Calculated properties

Calculations on a Hf atom (in C12H33HfN4; bonded to 4 N, and to 2 O of the surface) of reacted Hf(NEtMe)4 (turned into C12H33HfN4 (with H from the slab, on Hf and O)) on hydroxylated monoclinic (-111) HfO2 with surface densities of 2.3 × 10¹⁴ cm⁻² terminal OH, 2.3 × 10¹⁴ cm⁻² bridging OH and 2.3 × 10¹⁴ cm⁻² H2O (coverage 0.76 per nm²) with r²SCAN on r²SCAN+rVV10 geometries (remark: other products may be lower) yield a ground-state QTAIM charge of Hf of 2.52 e, a Bader charge on Hf in the core-hole state, including the charge of the hole of 2.53 e and an adsorbate's uptake of Bader electrons in response to core ionisation (overstates the charge transfer) of 0.26.